Simulation summary

At the PBEsol level, Li3NbS3Te (space group R3m) shows an average volume per atom of 28.6 Å^3/atom.